Computed values

Compound & Space group & Case & Theory & Remark & Substitution energy [eV] \\
\hline
ScCu$_5$ & F$\bar{4}$3m & Ti-on-Sc substitution, 1 in 4 & r²SCAN & - & 0.87 \\
BaAgGaGe$_2$ & I$\bar{4}$m2 & Pb-on-Ga substitution, 1 in 5 & r²SCAN & - & 0.53 \\
Pt3Al & I4/mcm & Ge substituting for Pt (site 1 of 2), 1 in 24 & r²SCAN+SOC & doubtful: it includes the strain energy of another functional's geometry & -0.01 \\
LaH$_6$P$_3$O$_{12}$ & P3 & As-on-P substitution, 1 in 9 & SG4 & doubtful: it includes the strain energy of another functional's geometry & 4.04 \\